Computed values

According to rev-vdW-DF2, Mo(CH₂CHCHCH₂)₃_ads on molybdenum (110) (remark: some starts fell apart, so it may be short-lived) has a zero-point energy change on adsorption of -0.47 eV, a net Bader charge on the adsorbate of -2.80 e, a work function change on adsorption (one adsorbate per 1.75 nm²) of -1.01 eV and a highest harmonic wavenumber of the adsorbate of 3039 cm-1.